Computed values

ThCr2Si2-type As2LaNi2, (105) surface plane, nonmagnetic calculation / DFT (r2SCAN) / WF: 3.17 eV
BS8V4 in F-43m, (100) surface plane / DFT (r2SCAN) / WF: 4.97 eV